Calculated properties

LDA gives the (100) surface of In3N2As (Imm2) (7.5 Å film) (remark: doubtful: it includes the strain energy of another functional's geometry) a surface energy per unit area of 1.0 J m⁻². EAM (force field) gives the (010) facet of Fe-Co compound Fe2Co (Fmmm) (d_slab = 7.9 Å) a surface energy per unit area of 1.7 J m⁻². PBEsol gives substitutional Cd on the Sb site (Cd_Sb) in NiAs-type PdSb (1 out of 16) a ΔE_sub of 0.2 eV. r2SCAN gives the (11-20) surface of V2AlC MAX phase (P63/mmc) (7.2 Å film) (remark: doubtful: it includes the strain energy of another functional's geometry) a surface energy per unit area of 3.0 J m⁻².